DFT results

Hf3ZnO (Cmcm); HSE; DOS within ~0.4 eV of EF 0.407 states/eV per atom
Ni3CuAu5 (Fmm2, #42); GGA-PBEsol; DOS within ~0.4 eV of EF 1.107 states/eV per atom; formation energy referenced to the I4/mmm phases of Au5Cu4 and Au5Ni4 -4.458 meV atom⁻¹
Ru3MoSi2 (P4/mmm, #123); HSE12s; DOS within ~0.4 eV of EF 0.294 states/eV per atom
Cu3Au-type Cu3Pt; GGA-PBEsol; DOS within ~0.4 eV of EF 0.458 states/eV per atom
Hf2Se3 (R-3, #148), neutral Hf vacancy (site 1 of 3), 30 atoms/cell; DFT-LDA; DOS within ~0.4 eV of EF 0.401 states/eV per atom
Pd2Si (P31m, #157); HSE; DOS within ~0.4 eV of EF 0.165 states/eV per atom
Ni2TaTiSi2 (Amm2, #38), neutral Si vacancy (14-fold site), 24 atoms/cell; r²SCAN; DOS within ~0.4 eV of EF 0.613 states/eV per atom
Pd4La2Ge3As (P4mm, #99), neutral Ge vacancy (site 3 of 3), 30 atoms/cell; BEEF-vdW; DOS within ~0.4 eV of EF 0.607 states/eV per atom
Pd2Nb5 (I4/mmm, #139); r2SCAN+SOC; DOS within ~0.4 eV of EF 0.872 states/eV per atom
TiPtAl (P63/mmc); HSE; DOS within ~0.4 eV of EF 0.509 states/eV per atom
Hf2BN (Cmcm, #63); DFT-LDA; DOS within ~0.4 eV of EF 0.293 states/eV per atom
Ti6CoRu7Al2 (C2); HISS; DOS within ~0.4 eV of EF 0.199 states/eV per atom
Ti2As (Pnma, #62), Sn substitutional on As, 1/8 substitution; GGA-PBEsol; DOS within ~0.4 eV of EF 0.875 states/eV per atom
Hf6PtBi (Pm-3), neutral Pt vacancy, 32-atom cell; MS1; DOS within ~0.4 eV of EF 0.875 states/eV per atom
Al10WNb (P312, #149); r²SCAN; DOS within ~0.4 eV of EF 0.375 states/eV per atom
Al3Ni2U (Cmmm, #65), La substitutional on U, 1/6 substitution; GGA-PBEsol; DOS within ~0.4 eV of EF 1.068 states/eV per atom; spin polarization around the Fermi energy 8.60 %; cell spin magnetic moment 1.641 μ_B; maximum spin magnetic moment on a single atom 1.698 μ_B
Ru2Mg2P (C2/m, #12); r2SCAN+D3(BJ)-ATM; DOS within ~0.4 eV of EF 0.332 states/eV per atom
InFe4Ti (F-43m, #216), neutral Ti vacancy, 24 atoms/cell; r²SCAN (remark: doubtful); DOS within ~0.4 eV of EF 0.715 states/eV per atom; spin polarization around the Fermi energy -33.07 %; cell spin magnetic moment 34.53 μ_B; maximum spin magnetic moment on a single atom 2.551 μ_B
Rh3MnLa2Sb4 (P-4m2, #115), neutral Sb vacancy (site 3 of 3), 30 atoms/cell; vdW-DF-C09; DOS within ~0.4 eV of EF 0.603 states/eV per atom; spin polarization around the Fermi energy -1.32 %; cell spin magnetic moment 11.38 μ_B; maximum spin magnetic moment on a single atom 3.580 μ_B
ZrTiGeSi3 (C2221); r²SCAN; DOS within ~0.4 eV of EF 0.354 states/eV per atom
Al2Cu3Ag2 (R3m, #160), neutral Al vacancy (next to 6 Al and 6 Cu), 28 atoms/cell; r2SCAN+D3(BJ); DOS within ~0.4 eV of EF 0.291 states/eV per atom
WV4Zr (F-43m, #216); revTPSS; DOS within ~0.4 eV of EF 1.315 states/eV per atom
Pt3PdGe2 (Pmc21, #26); r²SCAN; DOS within ~0.4 eV of EF 0.190 states/eV per atom
hexagonal Sb2Te (P-3m1, #164), In substitutional on Sb (site 2 of 3), 1/24 substitution; N12; DOS within ~0.4 eV of EF 0.197 states/eV per atom